Simulation summary

We ran LDA on rhombohedral NdOF (space group R-3m, No. 166) (-4.5% biaxial strain parallel to (0001)) and found that its net magnetic moment is 1.00 μB per atom.
We ran MACE-MPA-0 (machine-learned potential) on monoclinic TiCSi2O8 (space group C2, No. 5) and found that its lowest optical phonon at the zone centre (negative if imaginary) is 72.71 cm⁻¹.
In experiments on H2CdO2 (P-3m1), the formation enthalpy is -560.7 kJ/mol (298 K, precipitate). We ran vdW-DF-C09 on beta-H2CdO2 and found that its formation energy is -1.17 eV per atom.
We ran LDA on B1 LiCl (pressure: 1.5 GPa) and found that its hole mass (harmonic mean over directions) is 1.156 m_e.
When TaMo (space group Pm-3m) is calculated with PBEsol, the formation energy is -0.19 eV per atom.
When rhombohedral ordered In0.25Al0.75As (space group R3m, No. 160) is calculated with PBE, the lattice constant a is 4.131 Å, the lattice constant c is 40.54 Å, the density is 4.120 g/cm³ and the mean distance to the nearest neighbour is 2.498 Å.
When cubic ordered Ba0.5Ca0.5Zr0.5Ti0.5O3 (space group F-43m, No. 216) is calculated with rigid-ion Morse (force field) (remark: without LO-TO splitting), the highest zone-center phonon frequency is 919 cm⁻¹.
When trigonal Hf2Ti2AlN3 (space group P-3m1, No. 164) (pressure: 16 GPa) is calculated with PBEsol, the volume is 11.5 Å³ per atom.